Simulation summary

CoMn2NbO6 (space group P1) | optB86b-vdW | calculated band gap: 0.00 eV